Calculated properties

DFT (LDA) gives a sheet of WSeTe (space group P-3m1) (1 layer) an electron effective mass of 0.30 electron masses.

DFT-PBEsol predicts that Ca₁₂BiP₂Sb₃O₃ (space group Fmm2, orthorhombic) has an electron effective mass of 0.23 electron masses.

DFT-r2SCAN predicts that Sn3Ge5S3Se5 (space group Pm) (remark: doubtful) has an electron effective mass of 0.23 electron masses.

DFT-PBEsol predicts that ScInN₂ (space group P4/mmm, tetragonal) has an electron effective mass of 0.12 electron masses.

DFT-PBE gives Sc₂InGaO₆ (space group R3, rhombohedral) an electron effective mass of 0.42 electron masses.

DFT-PBEsol predicts that AlNbO₄ (space group Cmmm, orthorhombic) has an electron effective mass of 0.84 electron masses.

DFT-PBEsol gives Sc₃InAlN₅ (space group I4mm, tetragonal) (remark: doubtful: the gap is so narrow that the bands may be inverted) an electron effective mass of 0.24 electron masses.

revTPSS gives SrMgSe₂ (space group P4/mmm, tetragonal) an electron effective mass of 0.14 electron masses.

mBJ predicts that ZrTiSnSiO₈ (space group I4̄m2, tetragonal) (remark: doubtful) has an electron effective mass of 8.75 electron masses.

rev-vdW-DF2 predicts that Zn₂PI (space group R3m, rhombohedral) has an electron effective mass of 0.15 electron masses.

DFT-r2SCAN gives a free-standing 2D crystal of rhombohedral CrCl₃ (1 layer) (remark: doubtful) an electron effective mass of 3.26 electron masses.

DFT (LDA) predicts that a free-standing 2D crystal of SnGeSe₂ (space group P2₁/m, monoclinic) (1 layer) has an electron effective mass of 0.17 electron masses.

DFT-PBE predicts that ZnSnO₃ (space group C2/m, monoclinic) has an electron effective mass of 0.25 electron masses.

PBE+U predicts that ScLaBiFeO₆ (space group R3, rhombohedral) (remark: not the ground state; doubtful) has an electron effective mass of 2.71 electron masses.

TASK predicts that Y4O4TeSe (space group Cmmm) (remark: doubtful) has an electron effective mass of 2.83 electron masses.

AM05 gives Cd₃Zn₂S₃Se₂ (space group R3m, rhombohedral) an electron effective mass of 0.11 electron masses.